an a-Al2O3/InP gate stack was studied in r²SCAN (remark: a learned potential made the glass; this method failed its lab check), where its volumetric mass density of the gate dielectric equals 3.015 g/cm^3 and its high-frequency dielectric constant of the insulator equals 2.713.
Within r²SCAN, an a-Sc0.7Tb0.3O1.5/SiGe gate stack (remark: a learned potential made the glass; this method failed its lab check) is found to have a volumetric mass density of the gate dielectric of 5.098 g/cm^3 and a high-frequency dielectric constant of the insulator of 4.045.
Within r²SCAN, an a-Al0.9Ba0.1O1.45/GaSb gate stack (remark: a learned potential made the glass; this method failed its lab check) is found to have a volumetric mass density of the gate dielectric of 3.140 g/cm^3 and a high-frequency dielectric constant of the insulator of 2.626.
Within r²SCAN, an a-Ti0.8Al0.2O1.9/GaAs gate stack (remark: a learned potential made the glass; this method failed its lab check) is found to have a volumetric mass density of the gate dielectric of 3.165 g/cm^3 and a high-frequency dielectric constant of the insulator of 4.156.
Within r²SCAN, an a-Ti0.9Dy0.1O1.95/Ga2AsP gate stack (remark: a learned potential made the glass; this method failed its lab check) is found to have a volumetric mass density of the gate dielectric of 3.939 g/cm^3 and a high-frequency dielectric constant of the insulator of 4.611.
Within r²SCAN, an a-Sc2O3/1L-MoS2 gate stack (remark: a learned potential made the glass; this method failed its lab check) is found to have a volumetric mass density of the gate dielectric of 3.718 g/cm^3 and a high-frequency dielectric constant of the insulator of 4.258.
an a-Al0.6Ca0.4O1.3/Ge gate stack was studied in r²SCAN (remark: a learned potential made the glass; this method failed its lab check), where its volumetric mass density of the gate dielectric equals 2.822 g/cm^3 and its high-frequency dielectric constant of the insulator equals 2.763.
an a-Ti0.7Hf0.3O2/InP gate stack was studied in r²SCAN (remark: a learned potential made the glass; this method failed its lab check), where its volumetric mass density of the gate dielectric equals 4.977 g/cm^3 and its high-frequency dielectric constant of the insulator equals 4.516.
an a-ScO1.29N0.14/GaN gate stack was studied in r²SCAN (remark: a learned potential made the glass), where its volumetric mass density of the gate dielectric equals 3.642 g/cm^3 and its high-frequency dielectric constant of the insulator equals 4.440.
Within r²SCAN, an a-Al0.8Y0.2O1.29N0.14/4H-SiC gate stack (remark: a learned potential made the glass) is found to have a volumetric mass density of the gate dielectric of 3.499 g/cm^3 and a high-frequency dielectric constant of the insulator of 3.098.
Within r²SCAN, amorphous Ti0.7Ta0.3O2.15 on 4H-SiC (remark: a learned potential made the glass) is found to have a volumetric mass density of the gate dielectric of 4.499 g/cm^3 and a high-frequency dielectric constant of the insulator of 4.361.
an a-Sr0.7Sc0.3O1.15/4H-SiC gate stack was studied in r²SCAN (remark: a learned potential made the glass), where its volumetric mass density of the gate dielectric equals 4.094 g/cm^3 and its high-frequency dielectric constant of the insulator equals 3.375.